{"formula": "Na2Sn2Se3", "sg": "I213", "xc": "r²SCAN", "formation energy per atom [eV per atom]": -0.80}
{"formula": "Pd5Si", "sg": "C2/m", "case": "(11-1) surface", "xc": "r²SCAN", "work function φ [eV]": 4.67}
{"formula": "orthorhombic NbNiB", "sg": "Cmcm", "case": "(0 1 0) slab", "xc": "the study of adsorption in BEEF-vdW (on RPBE's structures)", "standard deviation of the hydrogen adsorption energy over the BEEF-vdW ensemble [eV]": 0.06, "BEEF-vdW uncertainty in the adsorption energy of CO [eV]": 0.21, "BEEF-vdW ensemble uncertainty in the adsorption energy difference between H and CO [eV]": 0.16}
{"formula": "zinc-blende magnesium selenide", "sg": "F-43m", "case": "(1 1 0) slab", "xc": "HSE06, as a correction to r2SCAN+rVV10", "IP_HSE06 [eV]": 6.88, "electron affinity χ calculated with HSE06 [eV]": 3.20}
{"formula": "Ni2ScSbO6", "sg": "R3", "xc": "r2SCAN+U+rVV10", "net spin moment [μ_B/atom]": 0.00}
{"formula": "Ta2Mo3Si", "sg": "P63/mmc", "case": "(11-22) surface", "xc": "r2SCAN+rVV10", "surface energy per unit area [J m⁻²]": 3.03}
{"formula": "Y2MnCo2", "sg": "Cmce", "xc": "r²SCAN", "net spin moment [μ_B/atom]": 1.09}
{"formula": "tetragonal LaZn2Al2", "sg": "I4/mmm", "xc": "r²SCAN", "formation energy per atom [eV per atom]": -0.51}